Simulation summary

With transition-state theory on PBEsol with r²SCAN+rVV10's prefactor, we obtain for Hf/Cu(110) (single adatom) (remark: the same calculation in r2SCAN+rVV10 missed its lab check on barriers; the adatom is metastable, as it's lower once it enters or rearranges the surface; the adatom is partly embedded, or the surface buckles under it; the prefactor is assumed, and may be tenfold off; only a scale, as the barrier is under 3 kT) a rate constant kex(25 °C) per path for exchange with a surface atom of 6.2e+11 s⁻¹, a rate constant kex(100 °C) per path for exchange with a surface atom of 8.2e+11 s⁻¹, a rate constant kex(250 °C) per path for exchange with a surface atom of 1.1e+12 s⁻¹ and a rate constant kex(400 °C) per path for exchange with a surface atom of 1.3e+12 s⁻¹.